DFT results

1. gaseous SiBr2I, name: dibromoiodosilyl radical: ωB97M-V//ωB97X-D3(BJ) AIE 7.42 eV
2. gaseous ZrS, name: zirconium monosulfide: PBE0-D3(BJ)//ωB97X-D3(BJ) (remark: not checked against measurements; a ground state's spin is unsure) AIE 6.84 eV, vertical electron affinity 1.27 eV, adiabatic electron affinity 1.35 eV
3. gaseous Co(CO)2(N2), name: dicarbonyl(dinitrogen)cobalt: ωB97M-V//ωB97X-D3(BJ) (remark: not checked against measurements) AIE 6.50 eV
4. gaseous SCl, name: sulfur monochloride: r2SCAN-D4//ωB97X-D3(BJ) AIE 9.45 eV
5. gaseous CI3, name: triiodomethyl radical: B2GP-PLYP-D3(BJ)//ωB97X-D3(BJ) AIE 7.35 eV
6. gaseous Co(OH), name: hydroxocobalt: B2GP-PLYP-D3(BJ)//ωB97X-D3(BJ) (remark: not checked against measurements) AIE 7.81 eV, vertical electron affinity 1.19 eV, adiabatic electron affinity 1.26 eV, vertical detachment energy of the anion 1.35 eV
7. gaseous CHFCl, name: chlorofluoromethyl radical: ωB97M-V//ωB97X-D3(BJ) AIE 8.33 eV, adiabatic electron affinity 1.16 eV
8. gaseous WOF3(OMe2), name: (dimethyl ether)trifluorooxotungsten: ωB97M-V//ωB97X-D3(BJ) (remark: not checked against measurements) AIE 7.47 eV
9. gaseous GaCl(NMe2)2, name: chlorobis(dimethylamido)gallium: B2GP-PLYP-D3(BJ)//ωB97X-D3(BJ) (remark: not checked against measurements) AIE 7.79 eV, adiabatic electron affinity 0.55 eV, vertical detachment energy of the anion 1.84 eV
10. gaseous Al(iBu)Cl2, name: dichloro(isobutyl)aluminium: r2SCAN-D4//ωB97X-D3(BJ) AIE 8.97 eV
11. gaseous AlF3(CO), name: carbonyltrifluoroaluminium: ωB97M-V//ωB97X-D3(BJ) (remark: not checked against measurements; DFT may falsely share the charge between the ion's pieces) adiabatic IE to a weakly bound cationic complex of fragments 12.85 eV
12. gaseous MnI2, name: manganese diiodide: PBE0-D3(BJ)//ωB97X-D3(BJ) (remark: not checked against measurements) AIE 9.35 eV, adiabatic electron affinity 1.51 eV
13. gaseous ZrCl3(NHMe2), name: trichloro(dimethylamine)zirconium: ωB97M-V//ωB97X-D3(BJ) (remark: not checked against measurements) AIE 5.99 eV
14. gaseous BFI, name: fluoroiodoboron: CCSD(T)//ωB97X-D3(BJ) AIE 7.40 eV
15. gaseous SiCl(NEtMe), name: chloro(ethylmethylamido)silicon: ωB97M-V//ωB97X-D3(BJ) (remark: not checked against measurements) AIE 8.47 eV
16. gaseous CoF4, name: cobalt tetrafluoride: ωB97M-V//ωB97X-D3(BJ) (remark: not checked against measurements; the double hybrid and the other functionals disagree; a ground state's spin is unsure) AIE 14.16 eV